Computed values

RhSiTe₃ (space group R3̄, no. 148) | r²SCAN+rVV10 shifted to the HSE06 gap | calculated absorption onset energy minus bandgap 0.56 eV | lowest photon energy with direct absorption coefficient α_dir ≥ 10 μm⁻¹ 1.60 eV | absorption coefficient at 589 nm from direct transitions 24 per μm | ideal solar cell efficiency for a 0.5 μm thick absorber with direct absorption only 16.2 %
CaRhZnSi₂ (space group I4̄m2, no. 119) | r2SCAN | K0 110 GPa
Sr2Pd3Sb2As (space group Immm) | r2SCAN | volume 23.7 Å3/atom
Sr₆Pd₅O₁₅ (space group C2, no. 5) | r2SCAN | Bader partial charge averaged over Sr sites 1.64 e | Bader partial charge averaged over Pd sites 1.25 e | Bader partial charge averaged over O sites -1.07 e
WPdB (space group Cmcm, no. 63) | r2SCAN | elastic stiffness C44 170 GPa | elastic stiffness C55 185 GPa | elastic stiffness C66 171 GPa
BaAg(SO4)2 (space group P-1) | r2SCAN | mh* at 25° from [11̄0] 5.5 m₀ | hole eff. mass (30° from bc-plane normal) 6.2 m₀ | mh* at 2° from [011] 13 m₀
As₂Te₂O₉ (space group Cc, no. 9) | r2SCAN | r2SCAN band gap before spin-orbit correction 3.58 eV
Ba6PTe2I3 (space group C2/m) | HSE06 | calculated Eg 0.00 eV
bcc Ra | r2SCAN | dNN(Ra–Ra) 4.55 angstrom
Ba₂MgAu₆Si (space group R3̄m, no. 166) | r2SCAN | reflection dip wavelength λ_dip 530 nm | R at the reflectance dip 49 %
Ba₂Mg₃In (space group R3̄m, no. 166) | r2SCAN | plasma frequency 3.34 eV | √⟨v_F²⟩ 4.13 ×10⁵ m/s | resistivity–mean free path product (ρλ) 19.9 ×10⁻¹⁶ Ω m² | lowest free-carrier plasma energy 3.20 eV | highest plasma frequency ωp in any direction 3.61 eV | resistivity–mean free path product along the best axis 17.2 ×10⁻¹⁶ Ω m²
CoCrSe₃ (space group Cmc2₁, no. 36) | r2SCAN | average volume of cobalt atoms by Bader partitioning 10.9 Å^3 | average volume of chromium atoms by Bader partitioning 10.6 Å^3 | average volume of selenium atoms by Bader partitioning 23.6 Å^3
CuAlCr₄S₈ (space group F4̄3m, no. 216) | r2SCAN | G-modulus 47.8 GPa | Young's modulus E 123 GPa | Poisson's ratio (μ) 0.29 | density 3.76 g cm⁻³ | bulk modulus under hydrostatic loading 98.3 GPa | universal elastic anisotropy index 0.09
HfZr₆Zn₂ (space group P1̄, no. 2) | r2SCAN | elastic stiffness C24 -15.1 GPa | elastic stiffness C25 -3.8 GPa | elastic stiffness C26 12.3 GPa | elastic stiffness C34 2.9 GPa | elastic stiffness C35 -7.5 GPa | elastic stiffness C36 -5.1 GPa
Cu3Au8Zn2 (space group Cmmm) | r2SCAN | CIELAB lightness L* 87 | a* coordinate in CIELAB color space 3 | CIE 1976 b* coordinate 13 | C*ab 13
Ag₂Au₉Sn (space group P4/mmm, no. 123) | r2SCAN | Re εr at 633 nm wavelength -12 | optical dielectric constant (imaginary part, 633 nm) 8.4
Na2Ba6Cr2Ru2O17 (space group P63/mmc) | HSE06 | calculated smallest direct gap 2.32 eV
YTaIr (space group Imma, no. 74) | r2SCAN | CIELAB lightness L* 78 | a* coordinate in CIELAB color space -1 | CIE 1976 b* coordinate 1 | C*ab 1
SbI₃Br₂Cl₆ (space group P1̄, no. 2), 121Sb Mössbauer spectrum | r²SCAN+rVV10 | antimony isomer shift referenced to InSb 4.42 mm/s | Sb quadrupole interaction eQV_zz -3.34 mm/s | electric field gradient Vzz at Sb 7.62 ×10²¹ V/m² | quadrupole asymmetry parameter for antimony 0.85
KClF₆ (space group R3̄, no. 148) | r2SCAN | G-modulus 10.6 GPa | Young's modulus E 27.0 GPa | Poisson's ratio (μ) 0.27 | density 2.79 g cm⁻³ | bulk modulus under hydrostatic loading 19.9 GPa | universal elastic anisotropy index 0.88
SrLa3Al8 (space group P3m1) | r2SCAN | CIELAB lightness L* 83 | a* coordinate in CIELAB color space -1 | CIE 1976 b* coordinate 0.00 | C*ab 1
InAl₂F₉ (space group P321, no. 150) | r2SCAN | absolute value of eQV_zz/h at the aluminum nucleus 0.178 MHz | max. NQR freq. (Al) 0.053 MHz
YMg₂Au₄Al (space group R3̄m, no. 166) | r2SCAN | reflectance (λ = 450 nm) 67 % | reflectance (λ = 550 nm) 66 % | reflectance (λ = 633 nm) 67 % | reflectance (λ = 650 nm) 68 %
CdHfBr₆ (space group P3̄1c, no. 163) | r²SCAN+rVV10 shifted to the HSE06 gap | index of refraction at 589 nm for light polarized perpendicular to the c-axis 2.11 | refractive index along the c axis at 589 nm 2.07
Ta₄AlB (space group P4/mcc, no. 124) | r2SCAN | average volume of tantalum atoms by Bader partitioning 16.6 Å^3 | average volume of aluminum atoms by Bader partitioning 13.1 Å^3 | average volume of boron atoms by Bader partitioning 11.3 Å^3
KInBr₄ (space group Pnna, no. 52) | r²SCAN+rVV10 shifted to the HSE06 gap | lowest photon energy with direct absorption coefficient α_dir ≥ 1 μm⁻¹ 4.14 eV | calculated absorption onset energy minus bandgap 0.05 eV | lowest photon energy with direct absorption coefficient α_dir ≥ 10 μm⁻¹ 4.69 eV | absorption coefficient at 589 nm from direct transitions 0.00 per μm | ideal solar cell efficiency for a 0.5 μm thick absorber with direct absorption only 0.0 %
Rb₄ThPu₃Se₈ (space group R3̄m, no. 166) | r²SCAN+rVV10 | density of states at the Fermi level with spin-orbit coupling 0.61 per eV per atom
Ag₂AuAl (space group P4/nmm, no. 129) | r2SCAN | density of states at the Fermi level 0.25 per eV per atom
MgSc₆S₈ (space group Fm3̄m, no. 225) | r2SCAN | distance between the nearest magnesium and sulfur atoms 2.57 angstrom | distance between the nearest scandium and sulfur atoms 2.60 angstrom
Na₅Cr(PO₄)₂F₂ (space group P3̄, no. 147) | r²SCAN+U | fully spin-polarised energy range at the top of the valence band 0.65 eV | opposite-spin conduction band edge above the CBM 0.74 eV
ScCuZn (space group Amm2, no. 38) | r2SCAN | G-modulus 55.1 GPa | Young's modulus E 140 GPa | Poisson's ratio (μ) 0.28 | density 6.19 g cm⁻³ | bulk modulus under hydrostatic loading 104 GPa | universal elastic anisotropy index 0.06
Mg₈Au₂Ga₃ (space group Cmmm, no. 65) | r2SCAN | formation enthalpy -0.28 eV atom⁻¹